Computed values

r2SCAN predicts that VW5Al2 in P-4m2 has a dNN(V–W) of 2.44 Å, a W–W nearest-neighbor distance of 2.48 Å and a dNN(W–Al) of 2.72 Å.
r²SCAN+U predicts that K2Np3O8(SeO3)2 in P-1 has a dNN(Se–O) of 1.70 Å, a dNN(Np–O) of 1.78 Å and a dNN(K–O) of 2.76 Å.
r²SCAN+U predicts that GaUCl5 in C2/c has a dNN(U–Cl) of 2.57 Å and a dNN(Ga–Cl) of 2.80 Å.
r2SCAN predicts that Ti3MoAl2 in P-3m1 has a dNN(Ti–Al) of 2.66 Å and a dNN(Ti–Mo) of 2.76 Å.
r2SCAN gives K3Ta2AsS11 in Cc a S–S nearest-neighbor distance of 2.06 Å, a dNN(Ta–S) of 2.22 Å, a dNN(As–S) of 2.24 Å and a dNN(K–S) of 3.16 Å.
r²SCAN+rVV10 gives C4H2N3O4Rb in P21/c a dNN(N–H) of 1.04 Å, a dNN(O–H) of 1.04 Å, a dNN(C–O) of 1.22 Å, a N–N nearest-neighbor distance of 1.31 Å, a dNN(C–N) of 1.34 Å and a dNN(Rb–O) of 2.90 Å.
r2SCAN predicts that Y3Mg3IrCuGa in P-6 has a dNN(Mg–Cu) of 2.69 Å, a dNN(Y–Ir) of 2.90 Å and a dNN(Mg–Ga) of 2.91 Å.
r2SCAN gives LaNiPdGa in P-6m2 a dNN(Ni–Ga) of 2.50 Å, a dNN(Pd–Ga) of 2.58 Å, a dNN(La–Ni) of 2.91 Å and a dNN(La–Pd) of 3.03 Å.